DFT results

At the r2SCAN+rVV10 level, AgSbSe₂ (space group R3̄m) shows a density of 6.87 g/cm³, an energy above competing phases of 11 meV/atom and a cohesive energy of 3.06 eV/atom. In the lab, it shows a density of 6.6 g/cm³ (rhombohedral).
According to r2SCAN, C54-TiSi₂ has a density of 4.12 g/cm³, a cohesive energy of 5.20 eV/atom and a states at Fermi level of 0.35 per eV per atom. In the lab, it shows a density of 4 g/cm³ (300 K).